Calculated properties

SevenNet-0 (machine-learned potential) run on Pb5Se4Te (space group C2/m), +1.5% uniaxial strain along [001], other dimensions held finished: frequency of the lowest Γ-point optical mode (negative values denote imaginary frequencies) = 29.04 cm⁻¹
PET-MAD-S 1.6 (machine-learned potential) run on ZrAl2 (space group P6/mmm), -1.5% uniaxial strain along [1-100] finished: frequency of the lowest Γ-point optical mode (negative values denote imaginary frequencies) = 138.8 cm⁻¹
PET-OMAD-S (machine-learned potential) run on c-boron nitride, uniaxially strained by +3.6% along [001] finished: frequency of the lowest Γ-point optical mode (negative values denote imaginary frequencies) = 988.7 cm⁻¹
r2SCAN run on Au2SnGeTe4 (space group Fmm2), on the lattice of Ag2SnGeTe4 finished: frequency of the lowest Γ-point optical mode (negative values denote imaginary frequencies) = -26.47 cm⁻¹
r2SCAN run on ordered Ba0.5Sr0.5PtGe3 (space group Amm2, No. 38) finished: frequency of the lowest Γ-point optical mode (negative values denote imaginary frequencies) = 82.26 cm⁻¹
PBEsol run on CdCoNiPb intermetallic (space group F-43m, No. 216) finished: frequency of the lowest Γ-point optical mode (negative values denote imaginary frequencies) = 115.3 cm⁻¹
HSE12s run on In4NPAs2 (space group P-42m) finished: frequency of the lowest Γ-point optical mode (negative values denote imaginary frequencies) = 66.93 cm⁻¹
PBEsol run on cristobalite-type boron arsenate, under biaxial strain of -2.4% in the (110) plane finished: frequency of the lowest Γ-point optical mode (negative values denote imaginary frequencies) = 204.3 cm⁻¹, lattice thermal conductivity (κ_xx + κ_yy + κ_zz)/3 at 300 K = 33.66 W m⁻¹ K⁻¹, κ_L (⊥ c, 300 K) = 35.80 W m⁻¹ K⁻¹, phonon thermal conductivity along the c-axis at 300 K = 29.39 W m⁻¹ K⁻¹, direction-averaged lattice contribution to the thermal conductivity at 300 K with every element isotopically pure = 33.75 W m⁻¹ K⁻¹
PBEsol run on ruthenium diselenide (space group P42/mnm, No. 136) finished: frequency of the lowest Γ-point optical mode (negative values denote imaginary frequencies) = -54.25 cm⁻¹
optPBE-vdW run on KTe (space group P63/mmc) finished: frequency of the lowest Γ-point optical mode (negative values denote imaginary frequencies) = 33.13 cm⁻¹
PBEsol run on MgHfCoGa intermetallic (space group F-43m, No. 216), at the lattice parameters of MgHfRhGa finished: frequency of the lowest Γ-point optical mode (negative values denote imaginary frequencies) = 94.53 cm⁻¹
PET-OMAD-S (machine-learned potential) run on SnV2O6 (tin vanadium oxide) (space group C2/c, No. 15), at the lattice parameters of SnNb2O6 finished: frequency of the lowest Γ-point optical mode (negative values denote imaginary frequencies) = -82.85 cm⁻¹
EAM (force field) run on Co2PdPt5 intermetallic (space group I4/mmm, No. 139), uniaxially strained by -1.2% along [001] finished: frequency of the lowest Γ-point optical mode (negative values denote imaginary frequencies) = 69.12 cm⁻¹
HSE06 run on Y2LuInO (space group P4/mmm), at 15 GPa finished: frequency of the lowest Γ-point optical mode (negative values denote imaginary frequencies) = 124.0 cm⁻¹
BEEF-vdW run on ordered In0.75Al0.25As0.5Sb0.5 (space group Cmm2, No. 35) finished: frequency of the lowest Γ-point optical mode (negative values denote imaginary frequencies) = 41.27 cm⁻¹
PET-OMat-S (machine-learned potential) run on Cr2FeAl (space group Pmmm), -2.4% biaxial strain in the (001) plane finished: frequency of the lowest Γ-point optical mode (negative values denote imaginary frequencies) = 132.7 cm⁻¹
PET-MAD-S 1.6 (machine-learned potential) run on Cd3Hg2S4Te (space group Imm2), at 4 GPa finished: frequency of the lowest Γ-point optical mode (negative values denote imaginary frequencies) = 16.14 cm⁻¹
MACE-MPA-0 (machine-learned potential) run on V4Pt intermetallic (space group C2/m, No. 12) finished: frequency of the lowest Γ-point optical mode (negative values denote imaginary frequencies) = 86.94 cm⁻¹
HSE06 run on Ti2NbAl5 intermetallic (space group Pmm2, No. 25) finished: frequency of the lowest Γ-point optical mode (negative values denote imaginary frequencies) = 167.3 cm⁻¹
PBEsol run on NiTa7 intermetallic (space group P4/mmm, No. 123), at the lattice parameters of TiTa7 finished: frequency of the lowest Γ-point optical mode (negative values denote imaginary frequencies) = 92.31 cm⁻¹
HSE06 run on MgCdZn2Se2S2 (space group C2), -2.25% biaxial strain in the (001) plane finished: frequency of the lowest Γ-point optical mode (negative values denote imaginary frequencies) = 67.51 cm⁻¹
rVV10 run on TiPt2Se3Te3 (space group P3m1) finished: frequency of the lowest Γ-point optical mode (negative values denote imaginary frequencies) = 25.76 cm⁻¹
PET-MAD-S 1.6 (machine-learned potential) run on IrIn6 intermetallic (space group P4/mmm, No. 123), under biaxial strain of -3% in the (110) plane finished: frequency of the lowest Γ-point optical mode (negative values denote imaginary frequencies) = 36.84 cm⁻¹
r2SCAN run on Ca3Ag2Zn2P4 (space group P-3m1) finished: frequency of the lowest Γ-point optical mode (negative values denote imaginary frequencies) = 57.16 cm⁻¹